Crystal; Space group; Theory; Remark; Result; experiment
CdPbTeO6; No. 149; SevenNet-l3i5 (machine-learned potential); -; "elastic stiffness coefficient c44 24.40 GPa; Voigt-Reuss-Hill Poisson ratio ν_VRH 0.337; longitudinal wave velocity of the polycrystalline aggregate 4.478 km/s; polycrystalline transverse sound velocity 2.221 km/s; θ_D^el 306.6 K"; -
Ti6In2N; No. 164; PET-OMat-S (machine-learned potential); doubtful: the cell is unstable against strain in DFT; "elastic stiffness coefficient c44 56.90 GPa; Voigt-Reuss-Hill Poisson ratio ν_VRH 0.285; longitudinal wave velocity of the polycrystalline aggregate 5.674 km/s; polycrystalline transverse sound velocity 3.110 km/s; θ_D^el 406.5 K"; -
Zr4MgSiC2; No. 187; SevenNet-0 (machine-learned potential); -; "elastic stiffness coefficient c44 33.38 GPa; Voigt-Reuss-Hill Poisson ratio ν_VRH 0.337; longitudinal wave velocity of the polycrystalline aggregate 5.430 km/s; polycrystalline transverse sound velocity 2.692 km/s; θ_D^el 344.5 K"; -
ZrPtCoAl; No. 216; HSE06; not the ground state; "elastic stiffness coefficient c44 100.1 GPa; highest spin moment of any atom 1.901 μB; Voigt-Reuss-Hill Poisson ratio ν_VRH 0.305; longitudinal wave velocity of the polycrystalline aggregate 5.240 km/s; polycrystalline transverse sound velocity 2.777 km/s; θ_D^el 369.0 K"; -
Mo2PtRh; No. 139; MACE-MPA-0 (machine-learned potential); -; "elastic stiffness coefficient c44 191.1 GPa; Voigt-Reuss-Hill Poisson ratio ν_VRH 0.273; longitudinal wave velocity of the polycrystalline aggregate 6.004 km/s; polycrystalline transverse sound velocity 3.354 km/s; θ_D^el 449.5 K"; -
Hg6S5Te; No. 156; PET-OMat-S (machine-learned potential); -; "elastic stiffness coefficient c44 13.24 GPa; Voigt-Reuss-Hill Poisson ratio ν_VRH 0.351; longitudinal wave velocity of the polycrystalline aggregate 2.989 km/s; polycrystalline transverse sound velocity 1.431 km/s; θ_D^el 156.9 K"; -
Ti3Pd2; No. 139; PET-MAD-S 1.6 (machine-learned potential); -; "elastic stiffness coefficient c44 80.38 GPa; Voigt-Reuss-Hill Poisson ratio ν_VRH 0.327; longitudinal wave velocity of the polycrystalline aggregate 5.107 km/s; polycrystalline transverse sound velocity 2.592 km/s; θ_D^el 343.0 K"; -
YRuGa5; No. 123; MACE-MPA-0 (machine-learned potential); -; "elastic stiffness coefficient c44 55.65 GPa; Voigt-Reuss-Hill Poisson ratio ν_VRH 0.250; longitudinal wave velocity of the polycrystalline aggregate 4.672 km/s; polycrystalline transverse sound velocity 2.698 km/s; θ_D^el 334.8 K"; -
SrZn3; No. 166; PET-OMat-S (machine-learned potential); -; "elastic stiffness coefficient c44 11.93 GPa; Voigt-Reuss-Hill Poisson ratio ν_VRH 0.264; longitudinal wave velocity of the polycrystalline aggregate 3.649 km/s; polycrystalline transverse sound velocity 2.067 km/s; θ_D^el 239.2 K"; -
La2FeNiO6; No. 148; r2SCAN; doubtful; "elastic stiffness coefficient c44 68.80 GPa; Voigt-Reuss-Hill Poisson ratio ν_VRH 0.331; longitudinal wave velocity of the polycrystalline aggregate 6.271 km/s; polycrystalline transverse sound velocity 3.154 km/s; θ_D^el 464.4 K"; -
FeAlGe; P4/nmm; PET-OMat-S (machine-learned potential); -; "elastic stiffness coefficient c44 61.12 GPa; Voigt-Reuss-Hill Poisson ratio ν_VRH 0.262; longitudinal wave velocity of the polycrystalline aggregate 6.129 km/s; polycrystalline transverse sound velocity 3.479 km/s; θ_D^el 473.3 K"; -
Ta2CrCo3; No. 166; SevenNet-0 (machine-learned potential); -; "elastic stiffness coefficient c44 39.48 GPa; frequency of the highest optical mode at Γ in the computed cell 288.2 1/cm; Voigt-Reuss-Hill Poisson ratio ν_VRH 0.383; longitudinal wave velocity of the polycrystalline aggregate 4.712 km/s; polycrystalline transverse sound velocity 2.055 km/s; θ_D^el 294.4 K"; -
ReRu2; No. 194; PET-OMat-S (machine-learned potential); -; "elastic stiffness coefficient c44 165.6 GPa; Voigt-Reuss-Hill Poisson ratio ν_VRH 0.268; longitudinal wave velocity of the polycrystalline aggregate 5.921 km/s; polycrystalline transverse sound velocity 3.336 km/s; θ_D^el 456.3 K"; -
NbRhNi2; No. 123; SevenNet-l3i5 (machine-learned potential); -; "elastic stiffness coefficient c44 84.29 GPa; Voigt-Reuss-Hill Poisson ratio ν_VRH 0.379; longitudinal wave velocity of the polycrystalline aggregate 5.661 km/s; polycrystalline transverse sound velocity 2.501 km/s; θ_D^el 353.3 K"; -
Y2AlN3; No. 164; PET-MAD-S 1.6 (machine-learned potential); -; "elastic stiffness coefficient c44 110.7 GPa; Voigt-Reuss-Hill Poisson ratio ν_VRH 0.290; longitudinal wave velocity of the polycrystalline aggregate 7.321 km/s; polycrystalline transverse sound velocity 3.984 km/s; θ_D^el 569.9 K"; -
aluminum arsenide; No. 136; PET-OMAD-S (machine-learned potential); -; "elastic stiffness coefficient c44 29.55 GPa; Voigt-Reuss-Hill Poisson ratio ν_VRH 0.375; empirically estimated Vickers hardness 2.550 GPa"; "AlAs (sphalerite, F-43m): microindentation hardness 5 GPa (50 g load); AlAs (zincblende, F-43m): Poisson's ratio 0.26"
ScZrGe2As2; P4mm; MACE-MPA-0 (machine-learned potential); -; "elastic stiffness coefficient c44 7.11 GPa; Voigt-Reuss-Hill Poisson ratio ν_VRH 0.334"; -
potassium hexafluororuthenate(V); No. 148; PBEsol; -; "elastic stiffness coefficient c44 4.59 GPa; highest spin moment of any atom 1.726 μB; Voigt-Reuss-Hill Poisson ratio ν_VRH -0.035; longitudinal wave velocity of the polycrystalline aggregate 1.384 km/s; polycrystalline transverse sound velocity 0.995 km/s; θ_D^el 116.3 K"; -
ordered GaP0.5As0.25Sb0.25; No. 156; GFN1-xTB (tight binding); -; "elastic stiffness coefficient c44 23.06 GPa; Voigt-Reuss-Hill Poisson ratio ν_VRH 0.307; empirically estimated Vickers hardness 4.179 GPa; longitudinal wave velocity of the polycrystalline aggregate 4.652 km/s; polycrystalline transverse sound velocity 2.457 km/s; θ_D^el 282.2 K"; -
ScAs3S6; No. 160; PET-OMAD-S+D3(BJ) (machine-learned potential); -; "elastic stiffness coefficient c44 30.14 GPa; Voigt-Reuss-Hill Poisson ratio ν_VRH 0.244"; -
ZnAgCu; No. 107; PBEsol; -; "elastic stiffness coefficient c44 77.61 GPa; Drude ħω_p (rms average over x, y and z) 8.840 eV; intraband plasma frequency ω_p (E ∥ ab) 9.032 eV; bare c-axis plasma frequency ω_p,c 8.443 eV; orientation-averaged ρλ product 7.978 10⁻¹⁶ Ω m²; basal-plane ρλ 7.514 10⁻¹⁶ Ω m²"; -
Sc2ZnSnO6; No. 146; rigid-ion Morse (force field); -; "elastic stiffness coefficient c44 83.47 GPa; Voigt-Reuss-Hill Poisson ratio ν_VRH 0.289; longitudinal wave velocity of the polycrystalline aggregate 7.344 km/s; polycrystalline transverse sound velocity 4.000 km/s; θ_D^el 588.6 K"; -
Zr2Ta2Au; No. 139; PET-OMAD-S (machine-learned potential); -; "elastic stiffness coefficient c44 63.53 GPa; Voigt-Reuss-Hill Poisson ratio ν_VRH 0.353; longitudinal wave velocity of the polycrystalline aggregate 3.947 km/s; polycrystalline transverse sound velocity 1.880 km/s; θ_D^el 235.6 K"; -
HInS2; No. 160; PBEsol+D3(BJ); -; elastic stiffness coefficient c44 -2.44 GPa; -
cubic perovskite CsMgCl3; Pm-3m; BLYP; -; "elastic stiffness coefficient c44 19.55 GPa; Voigt-Reuss-Hill Poisson ratio ν_VRH 0.257; longitudinal wave velocity of the polycrystalline aggregate 4.015 km/s; polycrystalline transverse sound velocity 2.298 km/s; θ_D^el 249.1 K"; -
Ag3TaSe4; P-43m; PBEsol; -; "elastic stiffness coefficient c44 8.22 GPa; Voigt-Reuss-Hill Poisson ratio ν_VRH 0.297; longitudinal wave velocity of the polycrystalline aggregate 2.636 km/s; polycrystalline transverse sound velocity 1.417 km/s; θ_D^el 154.2 K"; -
Sb2AlP2As; No. 164; PBEsol; -; "elastic stiffness coefficient c44 61.29 GPa; Drude ħω_p (rms average over x, y and z) 6.038 eV; intraband plasma frequency ω_p (E ∥ ab) 5.947 eV; bare c-axis plasma frequency ω_p,c 6.218 eV; orientation-averaged ρλ product 12.81 10⁻¹⁶ Ω m²; basal-plane ρλ 13.15 10⁻¹⁶ Ω m²"; -
ordered ZnS0.4Se0.2Te0.4; No. 160; MACE-MPA-0+D3(BJ) (machine-learned potential); -; "elastic stiffness coefficient c44 16.35 GPa; Voigt-Reuss-Hill Poisson ratio ν_VRH 0.338; longitudinal wave velocity of the polycrystalline aggregate 4.077 km/s; polycrystalline transverse sound velocity 2.016 km/s; θ_D^el 234.9 K"; -
AgMg2BO4; No. 121; PET-OMat-S (machine-learned potential); -; "elastic stiffness coefficient c44 67.53 GPa; Voigt-Reuss-Hill Poisson ratio ν_VRH 0.326; longitudinal wave velocity of the polycrystalline aggregate 6.739 km/s; polycrystalline transverse sound velocity 3.423 km/s; θ_D^el 516.6 K"; -
HfRh2Cu; No. 123; MACE-MPA-0 (machine-learned potential); -; "elastic stiffness coefficient c44 111.1 GPa; Voigt-Reuss-Hill Poisson ratio ν_VRH 0.299; longitudinal wave velocity of the polycrystalline aggregate 5.221 km/s; polycrystalline transverse sound velocity 2.794 km/s; θ_D^el 377.7 K"; -
chalcopyrite lithium thioindate; No. 122; PET-OMat-S+D3(BJ) (machine-learned potential); -; "elastic stiffness coefficient c44 25.78 GPa; Voigt-Reuss-Hill Poisson ratio ν_VRH 0.324; longitudinal wave velocity of the polycrystalline aggregate 4.299 km/s; polycrystalline transverse sound velocity 2.196 km/s; θ_D^el 260.9 K"; -
half-Heusler ZrPtPb; -; PBEsol; -; "elastic stiffness coefficient c44 63.02 GPa; Voigt-Reuss-Hill Poisson ratio ν_VRH 0.313; longitudinal wave velocity of the polycrystalline aggregate 4.149 km/s; polycrystalline transverse sound velocity 2.163 km/s; θ_D^el 256.8 K"; -